Rb4MnBr6 (space group R-3c), neutral Br vacancy (VBr), 44-atom cell | HSE06 | theoretical widest gap near the Fermi level: 3.319 eV | theoretical gap between filled and empty levels: 0.619 eV | net spin moment of the cell: 19 μB | largest spin moment on one atom: 4.690 μB